Computed values

compound & space group & system & experiment & functional & E$_{f}$ [eV per atom] \\
\hline
RaBaSiS4 & Pnma & - & - & r2SCAN+rVV10 & -1.9 \\
Na$_{4}$GeS$_{4}$ & #114 & - & - & DFT-r2SCAN & -1.1 \\
BaGe2 & P4332 & - & - & DFT-PBE & -0.5 \\
NaBiHf$_{2}$O$_{6}$ & #44 & - & - & DFT-HSE06 & -2.7 \\
PbScO(BO$_{3}$) & #11 & - & - & DFT-r2SCAN & -2.7 \\
Na$_{4}$TeO$_{5}$ & #2 & - & - & DFT-PBE & -1.5 \\
Y$_{2}$AgAu & #225 & - & - & DFT-r2SCAN & -0.6 \\
CdMn$_{4}$O$_{5}$ & #166 & - & - & r2SCAN+U & -1.8 \\
Fe$_{2}$Co & #164 & - & - & DFT-r2SCAN & -0.1 \\
sudovikovite (platinum diselenide) & - & - & - & r2SCAN+D4 & -0.5 \\
Cs$_{2}$Co$_{2}$O$_{5}$ & #150 & - & - & r2SCAN+U & -1.2 \\
Lu4V3TcO14 & R-3m & - & - & r2SCAN+U & -3.1 \\
Zr$_{2}$NiS & #11 & - & - & DFT-r2SCAN & -1.1 \\
antifluorite dipotassium oxide & - & - & formation enthalpy = -86.4 kcal/mol (anti-fluorite, 298 K) & DFT-HSE06 & -1.0 \\
TlEuSe$_{2}$ & #166 & - & - & r2SCAN+rVV10 & -1.4 \\
FeCl$_{2}$ (iron(II) chloride) & #58 & - & FeCl2 (R-3m): formation enthalpy = -342 kJ/mol (298 K) & r2SCAN+U & -1.2 \\
Mn$_{2}$O$_{3}$ (manganese sesquioxide) & #12 & - & Mn2O3 (phase not stated): formation enthalpy = -959.7 kJ/mol (298 K) & r2SCAN+U & -1.9 \\
GdCo$_{2}$Be$_{3}$ & #191 & - & - & DFT-r2SCAN & -0.1 \\
PbCl$_{2}$·2H$_{2}$O & #4 & - & - & r2SCAN+rVV10 & -1.2 \\
Ra$_{2}$SnCl$_{6}$ & #157 & - & - & r2SCAN+rVV10 & -2.4 \\
alpha-iron(III) oxide & #167 & - & formation enthalpy = -822.2 kJ/mol (trigonal, 293 K) & PBE0 & -1.8 \\
HfPtGa & P63/mmc & - & - & DFT-PBE & -0.9 \\
Cu$_{2}$SeO$_{4}$ & #122 & no spin & - & DFT-r2SCAN & -0.4 \\
Ir$_{2}$S$_{3}$ (iridium sesquisulfide) & #60 & - & formation enthalpy = -0.485 eV/atom & r2SCAN+rVV10 & -0.5 \\